Simulation summary

compound  space group  case  theory  remark  result
amorphous Ga-Zn oxide (Ga:Zn = 1:2)  -  O atom (bonded to 1 Ga and 3 Zn; 3.24 Å from the defect) at an O vacancy holding one H (charge +1; as H on metal; the missing O was bonded to 2 Ga and 1 Zn; nearest metals Ga at 1.7 Å, Zn at 2.9 Å, Ga at 3.0 Å, Zn at 3.4 Å and Zn at 3.4 Å)  DFT-r2SCAN  not checked against measurements; a learned potential made the glass; without the cell's charged background, about 0.2 eV higher per unit of positive charge; with the core hole its sign may differ  O 1s binding energy shift without final-state effects, relative to the O average in the defect-free film -0.02 eV; initial-state oxygen 1s core-electron binding energy minus that of the same atom without the defect -0.57 eV
C (carbon)  Fd3̄m  Mg-N pair (MgC–NC), charge +1, C3v symmetry, atom: the defect's N, with 3 C and 1 Mg as neighbours  DFT-r2SCAN  -  highest single-atom vibrational wavenumber with all other atoms frozen 971 cm-1; single-atom vibrational frequency along the axis of intermediate stiffness with all other atoms frozen 897 cm-1; Einstein-oscillator wavenumber ν̃_E for one atom vibrating along its axis of smallest force constant in an otherwise rigid lattice 892 cm-1